Computed values

| Formula | System | Functional | Remark | Result |
|---|---|---|---|---|
| gaseous TaCl4(hfac) | name: tetrachloro(hexafluoroacetylacetonato)tantalum | G0W0@ωB97X-D3(BJ)//ωB97X-D3(BJ) | not checked against measurements | binding energy of occupied level 25 counted down from the HOMO, degenerate levels counted once 21.8 eV; binding energy of occupied level 26 counted down from the HOMO, degenerate levels counted once 22.8 eV; binding energy of occupied level 27 counted down from the HOMO, degenerate levels counted once 24.5 eV; binding energy of occupied level 28 counted down from the HOMO, degenerate levels counted once 24.8 eV; binding energy of occupied level 29 counted down from the HOMO, degenerate levels counted once 25.4 eV; binding energy of occupied level 30 counted down from the HOMO, degenerate levels counted once 25.5 eV |
| gaseous nacnac | name: the neutral radical of the N,N'-dimethyl-2,4-pentanediiminato ligand | G0W0@ωB97X-D3(BJ)//ωB97X-D3(BJ) | not checked against measurements | binding energy of occupied level 25 counted down from the HOMO, degenerate levels counted once 24.5 eV; binding energy of occupied level 26 counted down from the HOMO, degenerate levels counted once 28.0 eV; binding energy of occupied level 27 counted down from the HOMO, degenerate levels counted once 28.3 eV |